## Cs2HfBr5I in I4mm
vdW-DF-cx results
heat of formation: -2.04 eV atom⁻¹

## Pt-Pd-Ni compound PtPdNi2 in No. 99, substitutional Au on the Ni site (next to 8 Ni and 4 Pt), substitution level 1/16
DFT-r2SCAN results
a-axis length: 2.709 angstrom
c-axis length: 7.187 angstrom
average bond length at the dopant site (12 nearest neighbors): 2.673 angstrom
atomic volume change ΔΩ/Ω0: 1.832 %

## K2CuCoH6 (potassium copper cobalt hydride) in No. 164, (11-20) facet, 8.3 Å thick film
HLE17 results
theoretical minimum direct energy gap: 1.639 eV

## Sc4CNO2 in No. 139, (100) facet, 6.7 Å thick film
DFT-r2SCAN results
mean nearest-neighbour distance: 2.206 angstrom
film thickness t from the outermost nuclear positions: 4.612 angstrom
separation of the closest pair of atoms: 2.176 angstrom

## Cs2PbBr4 (cesium lead bromide) in No. 12, (100) facet, 18.7 Å thick film
TASK results
CBM depth below vacuum: 1.36 eV

## V9S8 (vanadium sulfide) in No. 1, neutral vacant vanadium site (site 9 of 9), V-rich case, periodic cell with 34 atoms
PET-OMat-S (machine-learned potential) results
E_form: 1.66 eV

## ordered W0.75Mo0.25S1.5Se0.5 in No. 187, neutral vacant W site (next to 3 S and 3 Se), 36-site supercell, all Δμ = 0 relative to the elemental phases
rVV10 results
E_form: 4.56 eV

## Mo6CuPt in Pm-3
AM05 results
remark: doubtful
DOS near EF (about ±0.4 eV): 0.917 states/eV per atom